compound  case  functional  remark  result
low-density a-InGaZnO4 model with ρ = 5.53 g·cm⁻³  Zn atom (bonded to 4 O; 2.36 Å from the defect) at interstitial H (charge -1; as a hydroxyl; nearest metals Zn at 2.4 Å, Zn at 2.4 Å, Ga at 2.5 Å, In at 2.9 Å and Ga at 2.9 Å)  r²SCAN  such values missed their lab check; a learned potential made the glass; metals trap two of the electrons, and in HSE06 such forms are almost never as stable as charge +1; includes a lasting rearrangement of the glass  quadrupole coupling C_Q of ⁶⁷Zn 29.7 MHz; field-gradient asymmetry η 0.65
amorphous SiO2 with 4.1 Si-CH3 per nm²  reaction RuO4 → RuO4 (which only trades O with the surface, and is left with no bond to it), 1.45 nm² cell  r2SCAN+rVV10  this method missed its lab check on barriers; a lower path may exist; a lower, reacted state exists; may include the release of crowding strain; one patch of a glass that a learned potential made; the saddle may be that of another motion; the slab may have a lower form  activation barrier (from the adsorbed state) 2.47 eV